Compound & System & Theory & Remark & Result \\
\hline
bare anatase TiO2(101) & ordered monolayer of the thiol C12H23F3S (R-SH → RS* + H*, R = 12,12,12-trifluorododecyl, H* on a surface anion), 2.58 molecules per nm², 1 per cell & BEEF-vdW on rev-vdW-DF2 geometries & not checked against measurements; protons moved, so the layer isn't quite the equation's product & reaction energy per molecule relative to the uncoated surface and gas-phase molecules (negative = favorable) -1.45 eV \\
low-density amorphous InGaZnO4 (4.75 g/cm³) & Ga atom (bonded to 4 O; 3.98 Å from the defect) at an O vacancy (charge +2; the missing O was bonded to 1 In, 1 Ga and 1 Zn; nearest metals In at 2.3 Å, Zn at 2.4 Å, Ga at 2.7 Å, Zn at 2.9 Å and Zn at 3.5 Å) & DFT (r2SCAN) & not checked against measurements; a learned potential made the glass; includes a lasting rearrangement of the glass; without the cell's charged background, about 0.2 eV higher per unit of positive charge; with the core hole its sign may differ & initial-state gallium 1s core-electron binding energy minus its mean value in the film without defects -0.11 eV; initial-state Ga 1s core-level binding energy shift relative to the same atom in the defect-free structure 0.10 eV \\
gaseous Ru(CO)4 & N2 bath gas at 100 Pa, reactant at 10 Pa & unimolecular rate theory on ωB97M-V//PBE0-D3(BJ) & this method missed its lab check on main-group rates; faster routes may be missing & log k upper limit (base 10, k in s⁻¹) for total one-step unimolecular decomposition at 100 °C -7.3; log k upper limit (base 10, k in s⁻¹) for total one-step unimolecular decomposition at 200 °C -1.8; log k upper limit (base 10, k in s⁻¹) for total one-step unimolecular decomposition at 300 °C 1.8; log k upper limit (base 10, k in s⁻¹) for total one-step unimolecular decomposition at 400 °C 3.8; temperature where the upper bound to the summed rate of one-step unimolecular decomposition pathways equals 0.01 s⁻¹ 195 °C \\
gaseous IrI(CO)2 & name: dicarbonyliodoiridium & B2GP-PLYP-D3(BJ)//ωB97X-D3(BJ) & not checked against measurements; probably a little low, as the bonds to iodine come out too short & EA_v 1.85 eV; first VDE of the corresponding monoanion 2.73 eV \\
7.6×10²⁰ cm⁻³ Sb-doped SiC (polytype 3C, F-43m, Si-site dopant fraction 1.56%) & neutral dopants in a periodic supercell, undoped r2SCAN lattice parameters, without SOC & LAK on r2SCAN geometries & the same calculation in HSE06 missed its lab check & calculated doping-induced band gap change between the host-like band edges -0.038 eV \\
HF-modified hydroxylated α-cristobalite SiO2(101), starting from 4.9 single silanols per nm² and adsorbing 0.6 HF per nm² & A = 1.63 nm² per surface cell & rev-vdW-DF2//r2SCAN+rVV10 & - & surface-modification-induced change in vacuum level relative to the electrostatic potential at the slab center 0.15 eV \\
Mo((CH3)3CN)2(N(CH3)2)2 adsorbed on Mo(110) precovered with 2.3 (CH3)3CN per nm² & 1.75 nm² cell & optB88-vdW//rev-vdW-DF2 & the same calculation in rev-vdW-DF2 missed its lab check on clean surfaces & adsorption energy E_ads (negative = bound) -1.72 eV; coverage-induced change in adsorption energy from the clean surface (positive if weaker) 2.96 eV \\
amorphous oxide of In and Ga in the atomic ratio 3:1 & O atom (bonded to 2 In and 1 Ga; 3.47 Å from the defect) at interstitial H (charge -1; as H on metal; nearest metals In at 1.8 Å, In at 2.0 Å, Ga at 2.8 Å, In at 3.0 Å and Ga at 3.7 Å) & LAK on r2SCAN geometries & such values missed their lab check; a learned potential made the glass; usually not the lowest form at this charge & ¹⁷O QCC (C_Q) 5.16 MHz \\
Al2O3 in non-crystalline form & reaction Al-O + H2O → Al-OH + H-O of one molecule with one Al-O bond, search over bonds of this kind, lowest result & r2SCAN on r2SCAN+rVV10 geometries & barely checked against measurements; a learned potential made the glass; probably about 0.2 eV too low, to judge by coupled cluster on molecules; the search is unsure in glasses with a metal; includes a lasting rearrangement of the glass & ΔE‡ (relative to the separated gas molecule and glass) -0.67 eV \\
cluster of 4 Pd atoms on the bare GaN(10-10) surface & best structure from the search, no reaction with the substrate & HSE06+D3(BJ)//r2SCAN+rVV10 & the same calculation in r2SCAN+rVV10 missed its lab check & binding energy per atom relative to isolated adatoms (positive = bound) 0.32 eV; E_b/n relative to isolated gas-phase atoms (positive = bound) 2.83 eV; reaction energy for dissociation into adsorbed fragments of 2 and 2 atoms 0.81 eV \\
an extra Cu atom in amorphous Na2Si2O5 & mean over cells' lowest sites & DFT (r2SCAN) & not checked against measurements; a learned potential made the glass & trap level E_t − E_v (2+/+) 0.93 eV; trap level E_t − E_v (+/-) 3.42 eV \\
CHNH2* on F-precovered Ir(111), 9.7 F nm⁻² & lateral cell area: 1.03 nm² & rev-vdW-DF2 & this method missed its lab check on clean surfaces & E_f [CH4(g)/NH3(g)/H2(g) reference] -0.88 eV; coverage-induced change in adsorption energy from the clean surface (positive if weaker) -1.08 eV \\